Simulation summary

- SrNiSi2 [R-3m], antimony incorporated on the silicon sublattice (SbSi), substitution level 1/16: r2SCAN+SOC (remark: doubtful: it includes the strain energy of another functional's geometry) substitution energy 0.48 eV
- GaAlSe2, Bi substituting for Se (next to 3 Ga) in a sheet, 12.5% Bi: vdW-DF2 computed widest gap near the Fermi level 1.136 eV, computed gap between filled and empty levels 0.000 eV
- Mg7Sn [I4/mmm], (100) slab, slab thickness = 6.7 Å: optB88-vdW work function 3.23 eV
- HfZr4Zn5 [P4/mmm], (110) surface, 9.3 Å film: r2SCAN meta-GGA density of states within about 0.2 eV of the Fermi level 0.743 states/eV per atom
- In7GaTe3Se5 [P3m1], neutral Se vacancy (site 2 of 5), 48-atom cell, from the pure elements: rVV10 formation energy 2.29 eV
- LaAl2Si2 [P-3m1], neutral native aluminum interstitial (Al_i), 45-atom host supercell, chemical potentials taken from the elemental phases: MS1 (remark: doubtful: it includes the strain energy of another functional's geometry) formation energy 0.91 eV
- FeNi5W2 [I4/mmm]: r2SCAN meta-GGA formation energy 0.17 eV/atom
- Hf2SnN4 [Cmcm]: mTASK mean electron effective mass 0.67 m_e
- hexagonal Ni3In: WC density of states within about 0.4 eV of the Fermi level 1.217 states/eV per atom, spin polarisation near the Fermi level -16.21 %, largest spin moment on one atom 0.155 μB
- Ba4Ag2Ga [R-3m], neutral missing barium atom (VBa) (5-fold site), 28 atoms per supercell: OFR2 density of states within about 0.4 eV of the Fermi level 0.849 states/eV per atom
- YPd2Si [P63/mmc], neutral missing silicon atom (VSi), 32-atom host supercell, chemical potentials taken from the elemental phases: GGA-PBEsol formation energy 2.67 eV
- TiWCo3Al3 [P-4m2]: GGA-PBEsol density of states within about 0.4 eV of the Fermi level 1.015 states/eV per atom, spin polarisation near the Fermi level 0.56 %, largest spin moment on one atom 0.150 μB
- Y3Cu4Si2 [C2/m], neutral Y vacancy (site 1 of 2), 27-atom cell: HSE06 hybrid DFT density of states within about 0.4 eV of the Fermi level 0.329 states/eV per atom
- FeCo2Ge2 [Pmma]: optB86b-vdW net magnetic moment 0.48 μB/atom
- Ti5Pt3 [P-4m2], neutral Pt vacancy (14-fold site), 32-atom cell: r2SCAN meta-GGA mean outward shift of the defect site's first shell of neighbours -0.016 Å, largest shift of a host atom 0.141 Å
- MnSnS4, neutral Sn vacancy in a sheet, 36-atom cell: HSE06 hybrid DFT computed widest gap near the Fermi level 0.847 eV, computed gap between filled and empty levels 0.847 eV, net spin moment of the cell 18 μB, largest spin moment on one atom 3.605 μB